compound & system & method & remark & log10 of the reaction probability per collision from the gas (300 °C, if the layer doesn't block it) \\
\hline
loss of one H atom from adsorbed CH$_3$CH(CH$_3$)OH to the Ru(0001) surface, leaving CH$_3$C(CH$_3$)OH* and H*, at a CH$_2$CHCH$_2$ precoverage of 2.9 per nm² & 1.02 nm² surface supercell & harmonic transition-state theory on r2SCAN+rVV10//rev-vdW-DF2 & the same calculation in rev-vdW-DF2 missed its lab check on clean surfaces' barriers; any barrier to entering the layer is left out; may be too fast, as any rise to the separated fragments isn't counted & -4.6 \\